Simulation summary

- Cu$_{2}$NiS$_{4}$Si in No. 42: r2SCAN rms displacement along one axis at 0 K (Cu) 0.051 Å, rms displacement along one axis at 0 K (Ni) 0.047 Å, rms displacement along one axis at 0 K (Si) 0.048 Å, rms displacement along one axis at 0 K (S) 0.049 Å